Crystal, Space group, Case, Theory, Remark, Result, expt.
Cd4GdLi4, I4/mmm, -, r²SCAN, -, net magnetic moment μ 0.00 μ_B/atom, -
NaCl, -, -, r²SCAN, -, mass density 2.20 g/cc; E_coh 3.28 eV/atom, "density 2.165 g/cm³ (rock salt), cohesive energy 3.2 eV per atom"
PdTl2Br4, Pmma, -, r2SCAN+rVV10, -, mass density 6.82 g/cc; formation energy with respect to competing phases 76 meV/atom; E_coh 2.80 eV/atom, -
IrEuGe, Pnma, -, r²SCAN, -, mass density 11.73 g/cc; formation energy with respect to competing phases 17 meV/atom; E_coh 5.12 eV/atom; DOS at EF 1.05 per eV per atom, -
Ba2SiP4, I-42d, -, DD-RSH-CAM with spin-orbit coupling, -, calculated energy by which the lowest direct gap exceeds the band gap with the DD-RSH-CAM functional 0.42 eV, -
RuK3O4, P-1, -, r²SCAN, -, heat of formation -1.48 eV/atom, -
Pd2LiF6, P42nm, -, r²SCAN, -, largest altermagnetic band splitting 0.24 eV; avg. altermagnetic splitting ΔE_avg 0.033 eV; altermagnetic (AM) stabilisation energy ΔE = min(E_non-AM) − min(EAM) 2.4 meV per magnetic atom, -
Fe3Cr2Ge2, R3m, -, PBE, -, net magnetic moment μ 0.29 μ_B/atom, -
AuPt, P4/mmm, -, r²SCAN, -, heat of formation 0.02 eV/atom, -
Ba4O3F2, C2/m, -, r²SCAN, -, heat of formation -3.17 eV/atom, -
ScLaSe3, Pnma, -, PBE, -, atomic volume 26.1 Å³ per atom, -
RuSc2B6, Cmmm, -, PBE, -, shear modulus of elasticity 194 GPa; E-modulus 450 GPa, -
CeTl2Cl6, Fm-3m, -, r²SCAN, -, heat of formation -1.79 eV/atom, -
RbCsO, C2/m, "gap: HSE06, wavelength: 589, thickness: 500", "r2SCAN with spin-orbit coupling, by independent particles and with the shift to HSE06's gap, where absorption reaches 1 per μm", 0.55 eV above the gap, absorption onset (α = 1 μm⁻¹) with SOC 2.64 eV, -
Ir2TaHf3Ge2, Amm2, -, PBE, -, net magnetic moment μ 0.00 μ_B/atom, -
Ta3B2, P4/mbm, -, PBE, -, bulk modulus B 262 GPa, -
Rb3Co2O5, Cm, "double counting: fixed, kelvin: 600", PBEsol+DMFT at 600 K with a fixed double counting, -, "magnetic-ion character at the poorer band edge in DMFT, set to 0 if gapless or if a wide band determines the gap 0.0 %", -
GaPdTiLi, F-43m, -, r2SCAN+rVV10, -, atomic volume 14.0 Å³ per atom, -
NaCo2Mo2O10H3, C2/m, -, r2SCAN+U, -, atomic volume 11.2 Å³ per atom, -
Ni5Ca3Si, P-3m1, -, r²SCAN, -, mass density 5.33 g/cc; formation energy with respect to competing phases 30 meV/atom; E_coh 4.07 eV/atom; DOS at EF 0.53 per eV per atom, -
RuCoSr2O6, C2/m, -, r2SCAN+U, -, heat of formation -2.12 eV/atom, -
G-phase Ni16Mg6Si7, -, -, r²SCAN, -, net magnetic moment μ 0.00 μ_B/atom, -
IrPSe, Pca21, -, rev-vdW-DF2, -, atomic volume 16.7 Å³ per atom, -
Ga2BeIr2Nb2, I-42d, -, PBE, -, heat of formation -0.46 eV/atom, -